First-principles data

We ran r2SCAN on Rh6ZrHf [P4/mmm] and found that its ρλ product along the least favorable axis is 8.61 ×10⁻¹⁶ Ω m².
We ran r2SCAN on InMgBaGe2 [I-4m2] and found that its ρλ product along the least favorable axis is 42.3 ×10⁻¹⁶ Ω m².